{"formula": "monoclinic ordered CaFeO2Br0.5Cl0.5", "sg": "Cm, no. 8", "xc": "r2SCAN", "max. atomic spin moment m_s [μB]": 4.091, "mixing energy relative to CaFeO2Cl and CaFeO2Br in the C2/m structure [meV/atom]": 3.140}
{"formula": "rock salt NpTe", "case": "(110)-oriented surface, 10.8 Å film", "xc": "r2SCAN+SOC", "max. atomic spin moment m_s [μB]": 4.179, "maximum magnitude of the site-projected orbital moment [μB]": 1.582}
{"formula": "defect antifluorite Li6CoO4", "xc": "PBEsol", "max. atomic spin moment m_s [μB]": 2.326}
{"formula": "orthorhombic Na5MoNO4", "sg": "Cmcm, no. 63", "case": "S_N center, 1 in 4", "xc": "HSE06", "remark": "doubtful: two programs disagree under PBEsol", "max. atomic spin moment m_s [μB]": 0.521}
{"formula": "trigonal Mg3MnN3", "sg": "P-3, no. 147", "xc": "r2SCAN", "max. atomic spin moment m_s [μB]": 1.880}
{"formula": "tetragonal Np2Se5", "sg": "P42/nmc, no. 137", "xc": "rVV10", "remark": "doubtful: the k-mesh, or the interpolation on it, may be too coarse", "max. atomic spin moment m_s [μB]": 3.190}
{"formula": "hexagonal Na2TaVSe4", "sg": "P-6m2, no. 187", "case": "(11-20)-oriented surface, 8.6 Å film", "xc": "optPBE-vdW", "max. atomic spin moment m_s [μB]": 2.158}
{"formula": "monoclinic Mg2CdZn4O7", "sg": "Cm, no. 8", "case": "v_Mg[0] center (site 1 of 2), 28-atom cell", "xc": "r2SCAN", "max. atomic spin moment m_s [μB]": 0.442}